InGaZnO4 (amorphous, low density, 5.53 g/cm³), O atom (bonded to 1 In, 1 Ga and 2 Zn; to 2 Ga and 3 Zn without the defect; 2.97 Å from the defect) at interstitial H (charge +1; as a hydroxyl; nearest metals In at 2.5 Å, Zn at 2.6 Å, In at 2.6 Å, Zn at 2.7 Å and Ga at 2.9 Å) by DFT-r2SCAN (remark: not checked against measurements; a learned potential made the glass; includes a lasting rearrangement of the glass; without the cell's charged background, about 0.2 eV higher per unit of positive charge; with the core hole its sign may differ) => initial-state O 1s binding-energy shift (relative to its element's mean in the defect-free film) 0.03 eV, initial-state O 1s binding-energy shift (relative to the same atom without the defect) 0.17 eV